{"formula": "CaLa₂NiO₆", "sg": "P2₁/c", "xc": "DFT-r2SCAN", "net moment [μB per atom]": 0.00}
{"formula": "Al₇Mo₈O₂₄Ti", "sg": "Pm", "xc": "r2SCAN+U", "remark": "the magnetic order is undecided", "net moment [μB per atom]": 0.03}
{"formula": "AsNThZn", "sg": "R3̄m", "xc": "DFT-r2SCAN", "net moment [μB per atom]": 0.00}
{"formula": "AgAsO3", "sg": "Fd-3m", "xc": "DFT-r2SCAN", "net moment [μB per atom]": 0.00}
{"formula": "Cd3ZnSe4", "sg": "P-43m", "xc": "r2SCAN+rVV10", "net moment [μB per atom]": 0.00}
{"formula": "C₆O₁₁S", "sg": "P2₁", "xc": "r2SCAN+rVV10", "net moment [μB per atom]": 0.00}
{"formula": "Ba2La2As3", "sg": "R-3m", "xc": "r2SCAN+rVV10", "remark": "the magnetic order is undecided", "net moment [μB per atom]": 0.13}
{"formula": "InNaP₂S₆", "sg": "R3", "xc": "r2SCAN+rVV10", "net moment [μB per atom]": 0.00}
{"formula": "BiMn₂Rh₃", "sg": "P3̄m1", "xc": "DFT-r2SCAN", "net moment [μB per atom]": 1.67}
{"formula": "CdNa₂Se₄Sn", "sg": "I4̄", "xc": "r2SCAN+rVV10", "net moment [μB per atom]": 0.00}
{"formula": "CaCoO(AsO4)", "sg": "C2/c", "xc": "DFT-r2SCAN", "net moment [μB per atom]": 0.00}
{"formula": "IrAl2", "sg": "Fm-3m", "xc": "DFT-r2SCAN", "net moment [μB per atom]": 0.00}
{"formula": "InNa₂PdPt", "sg": "Imm2", "xc": "r2SCAN+rVV10", "net moment [μB per atom]": 0.00}
{"formula": "hexagonal InNi₂", "sg": "P6₃/mmc", "xc": "DFT-r2SCAN", "net moment [μB per atom]": 0.00}
{"formula": "MoO₉W₂", "sg": "P1̄", "xc": "r2SCAN+U", "net moment [μB per atom]": 0.00}
{"formula": "AlN₄PTi", "sg": "R3", "xc": "DFT-HSE06", "net moment [μB per atom]": 0.00}
{"formula": "V4SiSb2", "sg": "I4/mcm", "xc": "DFT-PBEsol", "net moment [μB per atom]": 0.00}
{"formula": "B₄CaMo", "sg": "Pbam", "xc": "DFT-r2SCAN", "remark": "the magnetic order is undecided", "net moment [μB per atom]": 0.00}
{"formula": "Li₃GaN₂ (lithium gallium nitride)", "sg": "Ia3̄", "xc": "DFT-r2SCAN", "net moment [μB per atom]": 0.00}
{"formula": "Ca2PdC6", "sg": "P-6m2", "xc": "DFT-r2SCAN", "net moment [μB per atom]": 0.00}
{"formula": "Bi₂S₄Sn", "sg": "R3̄m", "xc": "DFT-r2SCAN", "net moment [μB per atom]": 0.00}
{"formula": "Ca₂Ni₃O₈", "sg": "R3̄m", "xc": "r2SCAN+U+rVV10", "net moment [μB per atom]": 0.00}
{"formula": "Ca3La2Ni7", "sg": "R3m", "xc": "r2SCAN+rVV10", "remark": "the magnetic order is undecided", "net moment [μB per atom]": 0.08}
{"formula": "LaB2C", "sg": "R-3m", "xc": "DFT-r2SCAN", "net moment [μB per atom]": 0.00}